First-principles data

- Fe4AlGaO8 [F-43m]: PBE density of states within about 0.4 eV of the Fermi energy 0.380 states/eV per atom, spin polarisation of the electronic states near the Fermi level -88.93 %, highest spin magnetic moment among all atomic sites 3.976 μ_B
- WMo2ReS8 [Pm], sheet, 1 layer: PBEsol density of states within about 0.2 eV of the Fermi energy 0.397 states/eV per atom
- Ba3HfZr2O9 [P4/mmm], Pb substituting for Ba (site 1 of 2), 1 in 6: PBE energy of substitution 4.00 eV
- TiZn, thin (110)-oriented layer, t ≈ 9 Å, outermost Zn atoms replaced with Ni: PBE work function 4.10 eV